Computed values

## Mo [Im-3m], vacancy-mediated W diffusion, substitutional on the Mo site, paired with V_Mo
DFT-r2SCAN results
Bader charge of W (at the transition state): -0.01 e
magnetic moment of W (at the transition state): 0.0 μB
relaxation volume (at the transition state): -5.7 Å³
shortest W-Mo distance (at the transition state): 2.66 Å

## hydroxylated (0001) surface of wurtzite ZnO with 5.6 bridging OH groups per nm², W atom (in F5W; bonded to 5 F, and to 2 O of the surface) of the adsorbed product of the step O-H* + WF6 → O-WF5* + HF, θ = 0.92 nm⁻²
r2SCAN on r2SCAN+rVV10 geometries results
remark: the slab has an unscreened polarization field; the product may have lower forms
Bader charge of W (ground state): 3.28 e

## W_Ru in a-Ru37Ta37N26, avg. over sites
DFT-r2SCAN results
remark: a learned potential made the glass
Bader charge of W: 0.28 e
Bader volume of W: 16.3 Å³
magnetic moment of W: 0.0 μB
distance from W to its nearest atom: 2.27 Å

## W single atom on defective free-standing 1H-MoS2 monolayer with a four-atom vacancy (1 Mo + 3 neighbouring S) cut from the upper side, as adsorbed, bottom-side approach
r2SCAN+rVV10 results
Bader charge of W: 0.89 e
Hirshfeld moment of W: 0.00 μB
net spin moment: 0 μB
shortest W-S distance: 2.32 Å
shortest W-Mo distance: 2.97 Å